DFT results

ordered AlP0.75As0.25 (space group Pmm2, orthorhombic), neutral v_As, 32-site supercell, all Δμ = 0 relative to the elemental phases by DFT (PBEsol) => energy of formation 3.7 eV
La2RuPt3P4 (space group P-4m2), neutral P interstitial, 30-atom cell, from the pure elements by r2SCAN meta-GGA => energy of formation 1.7 eV